Computed values

[PET-MAD-S 1.6 (machine-learned potential)] LiScS2 (R-3m), under uniaxial strain of +0.75% in the [1-100] direction: mean atomic volume = 18.0 Å3/atom